DFT results

Compound & Space group & Case & Method & Remark & Result \\
\hline
FeIr2Cd3 & P4/mmm & on the lattice of FeIr2Al3 & MS2 & - & density of states within about 0.2 eV of the Fermi level 0.427 states/eV per atom; spin polarisation near the Fermi level -39.32 %; largest spin moment on one atom 2.381 μB \\
Na$_{4}$CuNCl$_{2}$ & Immm & - & DFT-PBEsol & without LO-TO splitting & top optical phonon 725 cm⁻¹ \\
Ti$_{5}$TaAl$_{2}$C$_{4}$ & P3m1 & - & MS-B86bl & - & calculated band gap 0.0 eV \\
elpasolite Cs$_{2}$NaInBr$_{6}$ & - & - & DFT-PBEsol & without LO-TO splitting & top optical phonon 182 cm⁻¹ \\